First-principles data

crystal & case & functional & remark & result \\
\hline
bare C54-TiSi2(001) & (2,4-dimethylpentadienyl)(ethylcyclopentadienyl)ruthenium adsorbed, 1.57 nm² cell & r²SCAN+rVV10 & the adsorbed molecule has a nearly broken bond; the slab has a lower form & closest approach of the molecule's Ru to any surface Si atom 2.35 Å; closest approach of the molecule's C to any surface Ti atom 2.20 Å; closest approach of the molecule's C to any surface Si atom 2.02 Å; percentage elongation of the most stretched Ru-C bond of the adsorbate 111 %; net Bader charge of the adsorbed molecule -1.52 e \\
bare Ru(0001) & reaction [C4H9O3Si]H* + RuO4 → [C4H9O3Si]RuO3(OH)* at a full inhibitor layer of butyltrihydroxysilane (bound by Si(nBu)(OH)3 → SiC4H11O3* + ½ H2; 5.1 per nm²), less one molecule per cell,, 1.57 nm² cell & optB88-vdW//r²SCAN+rVV10 & not checked against measurements; the reference layer relaxed to a lower form; the top may be a constrained point on the way into the layer & TS energy relative to separated reactants -2.21 eV \\
bare W(110) slab & reaction MoOCl4 → MoOCl3* + Cl* at a full inhibitor layer of butanethiol (bound by BuSH → C4H9S* + ½ H2; 6.1 per nm²), 1.48 nm² slab cell, gas phase at 10 Pa & transition-state theory on r²SCAN+rVV10 & not checked against measurements; each molecule is taken to wait as the bound ion; from a constrained structure, not a true saddle; the adsorbed precursor is ionized, so this holds only at about one per cell; the inhibitors move aside, over an unknown barrier; the product can fall back, so it assumes a further step that takes 1 s; the top may be a constrained point on the way into the layer; with estimated vibrations & base-10 logarithm of the per-site net rate in s⁻¹ at 250 °C, assuming no competing reactions -10.6; base-10 logarithm of the per-site net rate in s⁻¹ at 400 °C, assuming no competing reactions -5.9; base-10 logarithm of the per-site net rate in s⁻¹ at 550 °C, assuming no competing reactions -6.6 \\
bare Cu(110) slab & reaction MoO2Cl2 → MoO2Cl* + Cl*, 1.08 nm² slab cell, gas phase at 10 Pa & transition-state theory on optB88-vdW//r²SCAN+rVV10 & r2SCAN+rVV10 missed its lab check on sticking probabilities; an upper limit; no saddle was found & log10 of the fraction of impinging molecules that react at 250 °C 0.0 \\
amorphous HfO2 surface bearing 6.7 OH groups per nm² & reaction C8H11O2Si* + H* → C6H6 + C2H6O2Si* at a full inhibitor layer of trimethoxy(phenyl)silane (bound by SiPh(OMe)3 + H* → SiC8H11O2* + CH4O; 2.5 per nm²), simulation cell cross-section 1.19 nm² & HSE06-D3(BJ)//r²SCAN+rVV10 & r2SCAN+rVV10 missed its lab check on layers' densities and losses; one patch of a glass that a learned potential made; other bonds change too & activation barrier 1.93 eV; reaction energy to the adsorbed products -0.35 eV; reaction energy ΔE, products fully separated -0.02 eV; ΔE_des (gaseous product) 0.33 eV \\
amorphous MoO3 with 4.1 OH per nm² (a model of molybdenum's native oxide) & reaction Ru(tmm)(CO)3 → Ru(tmm)(CO)2* + CO (Ru(tmm)(CO)3 = tricarbonyl(trimethylenemethane)ruthenium) at a full inhibitor layer of aniline (bound by aniline + OH* → C6H6N* + H2O; 2.7 per nm²), 1.46 nm² cell, gas at 10 Pa & transition-state theory on optB88-vdW//r²SCAN+rVV10 & not checked against measurements; from a constrained structure, not a true saddle; one patch of a glass that a learned potential made; with estimated vibrations & Arrhenius activation energy E_a with the adsorbed state as initial state, T = 250 °C 1.74 eV; decadic logarithm of the rate coefficient in s⁻¹ for reaction out of the adsorbed state at 250 °C -2.7; log10 of the rate constant of the reverse reaction in s⁻¹ at 250 °C 7.9; log10 of the fraction of impinging molecules that react at 250 °C -11.4 \\
amorphous SiO2 surface bearing 4.1 OH groups per nm² & MoO2Cl2 adsorbed on a full inhibitor layer of octylphosphonic acid (bound by OctPO3H2 + OH* → PC8H18O3* + H2O; 4.1 per nm²), simulation cell cross-section 1.45 nm² & transition-state theory on optB88-vdW//r²SCAN+rVV10 & not checked against measurements; one patch of a glass that a learned potential made; the slab has a lower form; with estimated vibrations & decadic logarithm of the molecular desorption rate constant in s⁻¹ at 250 °C 11.7; decadic logarithm of the molecular desorption rate constant in s⁻¹ at 400 °C 12.8 \\
pristine (100) surface of TiN & reaction [C5H7O2]* + Mo(C6H6)2 → [C5H7O2]Mo(C6H6)* + C6H6 at a full inhibitor layer of acetylacetone (enol) (bound by Hacac → C5H7O2* + ½ H2; 3.4 per nm²), less one molecule per cell,, 1.78 nm² slab cell, gas phase at 10 Pa & transition-state theory on rev-vdW-DF2//r²SCAN+rVV10 & not checked against measurements; its electronic state is in doubt; the top may be a constrained point on the way into the layer; with estimated vibrations & Arrhenius activation energy E_a with the adsorbed state as initial state, T = 250 °C 1.33 eV; decadic logarithm of the rate coefficient in s⁻¹ for reaction out of the adsorbed state at 250 °C -0.1 \\
F/NH-terminated amorphous Si3N4 (4.3 F nm⁻², 4.3 NH nm⁻²) & tricarbonyl(2,3-dimethylbutadiene)ruthenium adsorbed, simulation cell cross-section 1.16 nm² & transition-state theory on HSE06-D3(BJ)//r²SCAN+rVV10 & not checked against measurements; one patch of a glass that a learned potential made; the slab has a lower form & E_a(molecular desorption, 250 °C) in the Arrhenius rate law 0.79 eV; decadic logarithm of the molecular desorption rate constant in s⁻¹ at 150 °C 8.5; decadic logarithm of the molecular desorption rate constant in s⁻¹ at 250 °C 10.3; decadic logarithm of the molecular desorption rate constant in s⁻¹ at 350 °C 11.5; decadic logarithm of the molecular desorption rate constant in s⁻¹ at 450 °C 12.4 \\
Mo(110), with half a layer of O in threefold hollows (2×1) & reaction C4H9S* → C4H9* + S* at a full inhibitor layer of butanethiol (bound by BuSH → C4H9S* + ½ H2; 5.0 per nm²), 1.82 nm² cell & rev-vdW-DF2//r²SCAN+rVV10 & r2SCAN+rVV10 missed its lab check on layers' densities and losses; the products may lie far above their lowest places & reaction energy to the adsorbed products 0.38 eV \\